Calculated properties

With DFT-PBEsol, we obtain for SrAu4In [F-43m, No. 216] (remark: doubtful: two programs disagree under PBEsol) a n at 193 nm of 1.366.
With DFT-r2SCAN, we obtain for CsKOs2F12 [R-3m, No. 166] (remark: doubtful: two programs disagree under PBEsol) a n at 193 nm of 1.398.
With optB88-vdW, we obtain for Zr2SeS [Pc, No. 7] (remark: doubtful) a n at 193 nm of 2.331 and a k (193 nm) of 2.404.
With DFT-r2SCAN, we obtain for MgCdTe2 [P4/mmm, No. 123] (remark: doubtful) a n at 193 nm of 1.539.